Calculated properties

dimer-reconstructed Ge(100)-(2×1) surface with each dimer atom capped by one Cl, etch step (*Ge)GeCl3 + *Ge-Cl → *Ge-*Ge + GeCl4(g), where the two that stay were already bonded before the step (GeCl4 leaving, with a neighbour's Cl; once the site has reacted with 2 Cl2), 1.28 nm² surface cell | r²SCAN+rVV10 (remark: this method missed its lab check on desorption; includes the strain of a crowded layer) | reaction energy including product desorption: -0.31 eV
SiHBr2(ads) → SiBr2(ads) + H(ads) on TiSi(210) (Si termination, b < c < a setting) | RPBE//rev-vdW-DF2 (remark: not checked against measurements) | ΔrE for separately adsorbed species: 0.17 eV
gas-phase ligand exchange Al(CH3CH(CH3)O)(CH3)2 + Si2H6 → AlH(CH3CH(CH3)O)(CH3) + CH3SiH2SiH3 | transition-state theory with Eckart tunneling on PBE0-D3(BJ)//ωB97X-D3(BJ) (remark: not checked against measurements) | log10 rate constant (cm3 molecule-1 s-1, 100 °C, high-P limit): -28.7 | log10 rate constant (cm3 molecule-1 s-1, 200 °C, high-P limit): -26.1 | log10 rate constant (cm3 molecule-1 s-1, 300 °C, high-P limit): -24.3 | log10 rate constant (cm3 molecule-1 s-1, 400 °C, high-P limit): -23.1
replacement of H2O in [AuCl(H2O)] by Cl⁻ to form [AuCl2]⁻ in aqueous solution | ωB97M-V/SMD//B3LYP-D4 with 12 explicit outer waters (remark: this method missed its lab check; the method's mean absolute error on like measurements is 1.8 log units) | base-10 logarithm of the binding constant K at 25 °C: 6.1 | standard-state reaction Gibbs free energy (25 °C): -35.1 kJ/mol
m-ZrO2 (010) slab in vacuum (P21/c, 6 cation layers), biaxially strained by -1.5%, no adsorbates | HSE06 on r²SCAN+rVV10 geometries (remark: this method missed its lab check; the k-mesh can miss a band edge) | bulk-referenced ionization potential (average of the two surfaces): 9.01 eV
Al adatom on free-standing monolayer 2H-MoTe2 | r²SCAN+rVV10 (remark: not checked against measurements) | formation energy of the neutral defect relative to bulk fcc Al: 2.27 eV
gaseous SnMe3F, name: fluorotrimethyltin | ωB97X-D3(BJ) | ZPE: 3.005 eV
the reaction 6 Al(CH3)3(g) + 1/2 [ScCl3]2(g) → Al3Sc(s) + 3 AlCl(g) + 18 CH3(g) | rev-vdW-DF2 (remark: this method missed its lab check, putting depositions too far uphill) | reaction energy from total electronic energies: 36.79 eV | thermodynamic driving force as ΔG of reaction at 200 °C, each gas at 1 bar: 25.99 eV | thermodynamic driving force as ΔG of reaction at 300 °C, each gas at 1 bar: 24.08 eV | thermodynamic driving force as ΔG of reaction at 400 °C, each gas at 1 bar: 22.19 eV
electron-impact ion-pair formation from gas-phase SnF(OH) yielding SnF⁺ and OH⁻ | B2GP-PLYP-D3(BJ)//ωB97X-D3(BJ) (remark: not checked against measurements) | reaction threshold energy from thermochemistry at 0 K: 9.60 eV
initially bare rutile SnO2(110), after replacing 1.6 O per nm² by 2 Cl each, 1.29 nm² cell | r²SCAN+rVV10 (remark: sensitive to the slab's thickness) | ⟨q_Bader⟩ before modification, surface Sn sites taking up 1 added Cl: 2.55 e | avg. Bader partial charge, surface Sn carrying 1 added Cl, after modification: 2.53 e | avg. Sn-O back bond length, surface before modification, intact bonds, surface Sn with 1 added Cl: 2.081 Å | mean Sn–O back-bond length after modification, intact back bonds of surface Sn bonded to 1 added Cl: 2.069 Å
[WO(OH)(H2O)4]²⁺(aq) ⇌ [WO(OH)2(H2O)3]⁺(aq) + H⁺(aq) | ωB97M-V/C-PCM//B3LYP-D4 with no outer waters and a literature proton hydration energy (remark: the same calculation in ωB97M-V/SMD missed its lab check) | pKa value at 25 °C: -14.6
Cl substitutional at the Se site of freestanding single-layer InSe | dielectric-dependent range-separated hybrid r²SCAN (remark: a shallow level, mostly set by the cell's size; depends on the cell's size; such values missed their lab check) | (+1/0) charge transition level above the VBM: 2.41 eV | (+1/0) charge transition level below the CBM: 0.77 eV | charge-state transition energy E(+1/0) on the absolute vacuum scale: -4.54 eV
CF2Cl + Cl⁺ + 2e⁻ channel in the electron ionization of gas-phase CF2Cl2 | CCSD(T)//ωB97X-D3(BJ) | reaction threshold energy from thermochemistry at 0 K: 16.34 eV
isolated slab with 6 metal-atom layers built from bulk ferroelectric Pca21 Hf0.5Zr0.5O2 in the (100) orientation, spontaneous polarization along c, Hf/Zr/Hf/Zr plane sequence, top and bottom surfaces each with 1 H2O added per 26 Å² | r²SCAN+rVV10 (remark: not checked against measurements) | interlayer relaxation between cation layers 1 and 2 relative to the bulk (numbered from the positive polar surface): 0.1 % | interlayer relaxation between cation layers 2 and 3 relative to the bulk (numbered from the positive polar surface): 0.3 % | interlayer relaxation between cation layers 3 and 4 relative to the bulk (numbered from the positive polar surface): 0.3 % | interlayer relaxation between cation layers 4 and 5 relative to the bulk (numbered from the positive polar surface): 0.4 % | interlayer relaxation between cation layers 5 and 6 relative to the bulk (numbered from the positive polar surface): 0.0 %
gaseous SiOF(OH)⁻, doublet, anion of: fluoro(hydroxo)oxosilicon | ωB97X-D3(BJ) | distance from the Si centre to the nearest ligand O atom: 1.556 Å | max. central atom-ligand distance d(Si-O): 1.701 Å | silicon–fluorine distance: 1.651 Å | smallest ∠(F–Si–O): 100 deg | largest ∠F–Si–O: 118 deg | θ(O–Si–O): 115 deg
amorphous TiO2 with 4.1×10¹⁴ OH/cm², butanethiol adsorbed, 1.46 nm² supercell | HSE06-D3(BJ)//r²SCAN+rVV10 (remark: not checked against measurements; one patch of a glass that a learned potential made) | E_ads of the molecule (negative = bound): -1.26 eV
amorphous Ta2O5 with 4.7×10¹⁴ OH/cm², reaction [C4H9S]* + MoCl5 → Cl* + [C4H9S]MoCl4 at a full inhibitor layer of butanethiol (bound by BuSH + OH* → C4H9S* + H2O; 3.1 per nm²), 1.27 nm² supercell, gas pressure 10 Pa | transition-state theory on r²SCAN+rVV10 (remark: not checked against measurements; a higher saddle may lie on the way; from a constrained structure, not a true saddle; one patch of a glass that a learned potential made; other bonds change too; the products lie above the transition state; the slab has a lower form; with estimated vibrations) | log10 of the reactive uptake coefficient at 400 °C: 0.0
the Al adatom on fcc Al(111), ideal cut | GGA-PBEsol (remark: the same calculation in r2SCAN missed its lab check) | migration activation energy: 0.04 eV | activation energy of diffusion, formation plus migration: 1.02 eV
RbHg2 (space group Imma), r2SCAN structure, axes a < b < c | r²SCAN + SOC + Boltzmann transport with a constant mean free path (remark: the same calculation in r2SCAN missed its lab check) | 295 K ordinary Hall coeff. (low field, B along a, − for electrons, + for holes): -0.568 ×10⁻¹⁰ m³/C | weak-field ordinary Hall coefficient at 295 K with the magnetic field along the b axis: -4.96 ×10⁻¹⁰ m³/C | ordinary part of the weak-field Hall coefficient at 295 K for H//c (RH < 0 if electron-like): -0.981 ×10⁻¹⁰ m³/C | directionally averaged low-field Hall coefficient R0 at T = 295 K: -2.17 ×10⁻¹⁰ m³/C
amorphous mixed oxide of indium, gallium and zinc in the atomic proportions 1:2:1, O atom (bonded to 2 In and 1 Ga; 3.52 Å from the defect) at interstitial H (charge +1; as a hydroxyl; nearest metals Zn at 2.4 Å, Ga at 2.4 Å, In at 2.4 Å, Ga at 2.8 Å and In at 2.8 Å) | r²SCAN (remark: such values missed their lab check; a learned potential made the glass) | electric quadrupole coupling constant C_Q of the O-17 nucleus: 3.53 MHz | electric field gradient asymmetry parameter: 0.52
C-substituted Mo(100) (one host atom replaced in the top layer), carbon relaxes away from the ideal site | rev-vdW-DF2 (remark: metastable, as the impurity lies lower away from the site) | vertical offset of C above the highest atoms of the clean substrate: -1.01 Å | distance of C from the ideal lattice position: 1.03 Å | nearest C–Mo separation: 2.16 Å | net Bader charge of C: -1.28 e | Δr_max (host atoms): 0.45 Å
the gas-phase reaction Cr(CO)5(CNMe) → Cr(CO)5 + CNMe, CNMe: methyl isocyanide | PBE0-D3(BJ) | Cr-C bond distance to the departing ligand in the reactant complex: 1.949 Å | total Wiberg-Mayer bond order to the dissociating ligand: 0.62 | relaxed force constant of the dissociating bond: 203 N/m | q_Bader(LG), reactant (LG = leaving group): -0.04 e | electronic dissociation energy to unrelaxed fragments: 210 kJ/mol
amorphous Si3N4 with 4.3 NH2 and 4.3 NH per nm², H2 adsorbed on a full inhibitor layer of 1,2,4-triazole (bound by triazole + NH2* → C2H2N3* + NH3; 3.4 per nm²), 1.16 nm² cell | r²SCAN+rVV10 (remark: one patch of a glass that a learned potential made; the slab has a lower form) | change in the surface-normal dipole moment per cell on adsorption, positive if its positive end is on the vacuum side: 0.01 e Å | ΔZPE for adsorption: 0.08 eV | harmonic entropy change of adsorption, ΔS_ads(250 °C, 1 bar): -88 J/(mol K)
clean Rh(111) surface, N atom (in C2CoNO3; bonded to O and Co) of reacted Co(CO)3(NO) (split into C2CoNO3 (on Rh) and CO (on Rh)), coverage = 1.01/nm2 | PBEsol ΔSCF on r²SCAN+rVV10 geometries (remark: its lab check passed, but had no case like this; other products may be lower) | Fermi-referenced N 1s XPS binding energy calibrated to a single measured peak: 400.22 eV
InGaZnO4 (space group P2/m, No. 10), Sc_Ga, Ga and Zn ordered in rows, charge 0, atom: Ga with 5 O at 1.87 to 2.18 Å, 3.3 Å from the defect | r²SCAN ΔSCF (remark: such values missed their lab check, which had only other elements) | ΔEB(Ga 2p) relative to the perfect crystal: -0.07 eV | Ga 2p initial-state CLS vs. defect-free bulk: -0.06 eV | final-state relaxation contribution to the Ga 2p BE shift from the perfect-lattice value: -0.01 eV
Pt2Si (space group I4/mmm, No. 139), (0 0 1) surface, outer planes as cut: Pt2/Si/Pt2/Si at depths of 0.0/1.5/3.0/4.5 Å, axes: 4.0 × 4.0 × 6.0 Å | r²SCAN+rVV10//rev-vdW-DF2 (remark: not checked against measurements) | E_surf (at mid-range chemical potentials): 2.30 J m-2
yttrium-doped tetragonal Hf0.5Zr0.5O2 (space group P42/nmc) with Y on 6.25% of its cation sites and compensating vacancies on 1.56% of its O sites, -1% biaxial strain relative to the polar phase's (111) plane, lowest-energy orientation for this phase, one Hf15Zr15Y2O63 SQS cell | r²SCAN+rVV10 (remark: this method missed its lab check; the tetragonal cell is distorted, and is tetragonal only on average) | mean static dielectric constant at fixed strain: 32.7 | static permittivity normal to the film at fixed strain, with its fourfold axis at about 55° to the film's normal: 31.4 | lowest principal static κ at fixed strain: 20.6 | intermediate principal static dielectric constant (strain-clamped): 35.3 | largest principal low-frequency dielectric constant, clamped (fixed strain): 42.2
clean Ru(0001) surface, surface Ru atom (bonded to 9 Ru, and to Si of the adsorbate; level with the adsorbate-free surface's top heavy atom) beside reacted Si(nPr)Cl3 (split into C3H7Cl2Si (on Ru) and Cl (on Ru)), coverage = 0.99/nm2 | r²SCAN ΔSCF on r²SCAN+rVV10 geometries (remark: its lab check passed, but had no case like this; other products may be lower) | Fermi-referenced Ru 3d5/2 XPS binding energy calibrated to a single measured peak: 279.62 eV | Ru 3d5/2 chemical shift referenced to the substrate's own Ru 3d5/2 line: -0.37 eV | initial-state contribution to the substrate-referenced ruthenium 3d5/2 binding-energy shift: -0.45 eV | final-state contribution to the Ru 3d5/2 core-level shift relative to the substrate peak: 0.08 eV
gas-phase reaction Mo(MeCp)(CO)2(NO) + SiH(NH2)3 → MoH(CO)2(NO) + Si(NH2)3(cyclo[C(CH3)CHCHCHCH]), second reactant: a molecular model of a hydride on nitride; surface modeled: silicon nitride | r²SCAN-D4//ωB97X-D3(BJ) (remark: not checked against measurements) | ΔrH(298 K): 304.9 kJ/mol
hexagonal La2O3 (space group P-3m1), Sb on La's site, in its lowest form at each charge | r²SCAN (remark: not checked against measurements) | charge-state +2 relaxation volume, Fermi level pinned to the valence band edge: 1.4 Å^3 | relaxation volume of the defect with charge +2, electron chemical potential at the CBM: 1.9 Å^3 | gradient of formation energy against tensile biaxial strain, (001) plane, charge +2, p-type limit (EF at VBM): 199 meV/% | lowest slope of formation energy vs. tensile strain among defect orientations, uniaxial stress along [100], charge +2, Fermi level at the valence band maximum: 38 meV/% | max ∂E_form/∂ε for [100] uniaxial stress, tension positive, maximum taken over orientations, charge state q = +2, εF = VBM: 38 meV/%
SiMe3(OMe) adsorbed on bare C54-TiSi2(001), coverage 0.64 per nm², reacted: split into SiC3H9 (on Si and Ti) and CH3O (on Ti), 1 Si-O bond opened | rev-vdW-DF2 (remark: not checked against measurements; the thin slab distorts; the surface is metastable, as it has a lower form; other products may be lower) | reactive adsorption energy from the gas (negative if exothermic): -1.54 eV
pair of neutral Se and Hf atoms in vacuum, lowest state found, impact parameter b = 0, vs. Ecm | scalar-relativistic Hartree-Fock (remark: not checked against measurements) | distance of closest approach at 1000 eV: 0.670 Å | distance of closest approach at 3000 eV: 0.4945 Å